First-principles data

CaFe2Si4O12 in C2 was studied in r2SCAN (remark: not the ground state), where its mean radius of the first coordination shell around the iron site equals 2.036 Å.
Within PBEsol, triiron tetraselenide in C2/m is found to have a mean radius of the first coordination shell around the iron site of 2.469 Å.